First-principles data

huntite-type neodymium gallium borate by harmonic phonons in HSE06 (as a correction to r2SCAN's) -> per-axis RMS thermal displacement of O atoms at 298 K from HSE06 0.083 Å, centroid of the O partial phonon DOS (HSE06) 528 cm^-1
TiMnCa₂O₆ in P2₁/c by harmonic phonons in HSE06 (as a correction to r2SCAN's, with PBEsol+U's Born charges) -> per-axis RMS thermal displacement of O atoms at 298 K from HSE06 0.074 Å, centroid of the O partial phonon DOS (HSE06) 430 cm^-1
Tm₂SrO₄ in Pnma by harmonic phonons in HSE06 (as a correction to r2SCAN's) -> per-axis RMS thermal displacement of O atoms at 298 K from HSE06 0.078 Å, centroid of the O partial phonon DOS (HSE06) 388 cm^-1
calcite-type gallium borate by harmonic phonons in HSE06 (as a correction to r2SCAN's) -> per-axis RMS thermal displacement of O atoms at 298 K from HSE06 0.064 Å, centroid of the O partial phonon DOS (HSE06) 558 cm^-1